Calculated properties

1. orthorhombic gadolinium manganite: r2SCAN (remark: not the ground state) ΔH<sub>f</sub> -3.0 eV per atom
2. AgBS2 (space group R3c): mBEEF (remark: doubtful: it includes the strain energy of another functional's geometry) ΔH<sub>f</sub> -0.4 eV per atom
3. ordered Mg<sub>2</sub>Si<sub>0.25</sub>Sn<sub>0.75</sub> (space group Pm-3m, #221): PET-OMat-S (machine-learned potential) ΔH<sub>f</sub> -0.2 eV per atom
4. YbCeSe3 (space group Cmcm): r2SCAN ΔH<sub>f</sub> -2.0 eV per atom
5. CaLa4Au5 (space group P4/mmm): PBEsol ΔH<sub>f</sub> -0.7 eV per atom
6. Nb1 Ni2 (space group P6<sub>3</sub>/mmc, #194): PBEsol ΔH<sub>f</sub> -0.2 eV per atom
7. ZrTiCu (space group I4mm): LDA (remark: doubtful: it includes the strain energy of another functional's geometry) ΔH<sub>f</sub> -0.1 eV per atom
8. Ag3 Te1 (space group P6<sub>3</sub>/mmc, #194): optB86b-vdW (remark: doubtful: it includes the strain energy of another functional's geometry) ΔH<sub>f</sub> 0.0 eV per atom